Simulation summary

## NpAl3 in Pm-3m, cubic
DFT (LDA) results
remark: not the ground state
magnetic moment per atom: 0.91 Bohr magnetons per atom

## LaMnSiN in P4/nmm, -3.6% uniaxial strain along [001]
DFT-r2SCAN results
magnetic moment per atom: 0.52 Bohr magnetons per atom

## Mn4N in Pm-3m
DFT-r2SCAN results
magnetic moment per atom: 2.80 Bohr magnetons per atom
lab value: saturation moment per atom = 0.2 μB (0 K)

## FeRh2In in P4/mmm, spins up-up-down
DFT-r2SCAN results
magnetic moment per atom: 0.40 Bohr magnetons per atom

## Mg2NiGaO6 in R3, +1% biaxial strain in the (0001) plane, other dimensions held
GAM results
magnetic moment per atom: 0.10 Bohr magnetons per atom

## SrMnSn in P4/nmm, at 1 GPa
DFT-HSE06 results
magnetic moment per atom: 0.00 Bohr magnetons per atom

## Yb2Eu2Bi2O in I4/mmm, tetragonal
rMS-RPBEl results
remark: 4f moments left out
magnetic moment per atom: 2.00 Bohr magnetons per atom

## HfZrIr2Co2In2 in P-4m2, -0.8% biaxial strain in the (001) plane
DFT (LDA) results
magnetic moment per atom: 0.19 Bohr magnetons per atom

## MnAu5 in Pmmn, orthorhombic, magnetic ordering: ferromagnetic
DFT-PBEsol results
magnetic moment per atom: 0.71 Bohr magnetons per atom

## SmO2 in C2/m, monoclinic
PBEsol+SOC results
magnetic moment per atom: 1.65 Bohr magnetons per atom

## Fe2Co3 in P3m1, trigonal
TASK results
magnetic moment per atom: 2.19 Bohr magnetons per atom

## TaMoCo3Al3 in Pmm2, orthorhombic
DFT-PBEsol results
magnetic moment per atom: 0.20 Bohr magnetons per atom

## CaCu3SiGe3O12 in R-3
PBE0 results
magnetic moment per atom: 0.15 Bohr magnetons per atom

## Fe2Pt2PdMn2Ni in C2/m, monoclinic
DFT (LDA) results
magnetic moment per atom: 1.80 Bohr magnetons per atom

## Y3MoSe6 in R-3, rhombohedral
DFT-r2SCAN results
remark: doubtful: a missing or small moment may come from starting with too little spin, or none
magnetic moment per atom: 0.00 Bohr magnetons per atom

## Mn13Fe3 in Amm2, orthorhombic, under biaxial strain of -1.2% in the (100) plane
DFT-PBEsol results
remark: doubtful
magnetic moment per atom: 0.07 Bohr magnetons per atom

## Eu2H3Cl in P-3m1, +0.8% biaxial strain in the (0001) plane
HISS results
magnetic moment per atom: 2.33 Bohr magnetons per atom

## Fe2Al in P-3m1, trigonal
rMGGAC results
magnetic moment per atom: 1.65 Bohr magnetons per atom

## MnFe7 in I4/mmm, tetragonal, applied [100]–[001] shear of +5.4%
BEEF-vdW results
magnetic moment per atom: 2.01 Bohr magnetons per atom

## CrPt5 in Cmmm
r²SCAN+rVV10 results
magnetic moment per atom: 0.55 Bohr magnetons per atom

## Ba2CaRuSe6 in I4/m, tetragonal, under biaxial strain of +2.4% in the (001) plane
DFT-HSE06 results
magnetic moment per atom: 0.00 Bohr magnetons per atom

## MgCoIrSn in F-43m, cubic, under biaxial strain of -3% in the (110) plane
HLE17 results
magnetic moment per atom: 0.23 Bohr magnetons per atom

## CrPt6Cu in Fm-3m
DFT (LDA) results
magnetic moment per atom: 0.25 Bohr magnetons per atom

## UPd2Pb2 in I4/mmm, tetragonal
DFT-r2SCAN results
magnetic moment per atom: 0.00 Bohr magnetons per atom